BeAg₂GeS₄ (I4̄), +2.25% shear, axes [110] and [001] | HSE | computed band gap E_g: 2.69 eV